SiH₂CH₃(ads) on IrSi(011) (b < a < c setting) with outermost Si layer | rev-vdW-DF2 | minimum adsorbate–surface Si–Ir distance: 2.37 angstrom | minimum adsorbate–surface H–Ir distance: 1.71 angstrom | d(C–H) in the adsorbate: 1.10 angstrom | d(C–Si) in the adsorbate: 1.88 angstrom | maximum Si-H bond length within the adsorbate: 1.81 angstrom
SiH2Cl2 adsorbed on bare Ir(111), coverage 0.98 per nm², reacted: split into SiCl2 (on Ir) and 2 × H (on Ir), 2 Si-H bonds opened | r²SCAN+rVV10 | shortest Si-Ir bond length between adsorbate and surface: 2.29 angstrom | shortest Cl-Ir bond length between adsorbate and surface: 2.65 angstrom | shortest H-Ir bond length between adsorbate and surface: 1.70 angstrom